At the r2SCAN molecular dynamics level, one impact of a neutral 25 eV He atom on rearranged form of bare β-Si3N4(0001) (incident along the normal, on a line that passes 1.78 Å from N 0.8 Å below the top and 0.46 Å from Si 1.9 Å below the top, slab at 0 K, depths below the host's highest atom, negative above it) (remark: the pseudopotentials make the closest collision's repulsion too low; one trajectory, not a mean) shows a total kinetic energy of the slab atoms after 11.3 fs of 3.94 eV, a total kinetic energy of the slab atoms after 13.9 fs of 4.11 eV, a total kinetic energy of the slab atoms after 21 fs of 3.16 eV, a total kinetic energy of the slab atoms after 28.6 fs of 3.69 eV, a total kinetic energy of the slab atoms after 35.6 fs of 2.99 eV and a total kinetic energy of the slab atoms after 42.5 fs of 3.35 eV.
At the r2SCAN molecular dynamics level, one impact of a neutral 25 eV Ar atom on fluorinated monoclinic HfO2(-111), with 18.3 F per nm², after adding 6.1 HF per nm² (target at 0 K, bombarded at normal incidence, line of incidence 1.12 Å from H (2.2 Å below the surface) and 0.58 Å from O (2.9 Å below), depth zero at the highest host atom, negative on the vacuum side) (remark: the total energy wasn't well conserved; one trajectory, not a mean) shows a total kinetic energy of the slab atoms after 307.7 fs of 8.23 eV and a total kinetic energy of the slab atoms after 348.2 fs of 7.12 eV.
At the r2SCAN molecular dynamics level, one impact of a neutral 25 eV Cl atom on Si(100)-(2×1), with one F on each dimer atom (incident along the normal, on a line that passes 1.31 Å from Si 2.5 Å below the top and 0.63 Å from Si 3.9 Å below the top, slab at 0 K, depths below the host's highest atom, negative above it) (remark: one trajectory, not a mean) shows a total kinetic energy of the slab atoms after 33.2 fs of 0.56 eV, a total kinetic energy of the slab atoms after 38.6 fs of 0.56 eV, a total kinetic energy of the slab atoms after 62.6 fs of 8.13 eV, a total kinetic energy of the slab atoms after 125.6 fs of 6.18 eV, a total kinetic energy of the slab atoms after 237.1 fs of 6.48 eV and a total kinetic energy of the slab atoms after 343.9 fs of 5.23 eV.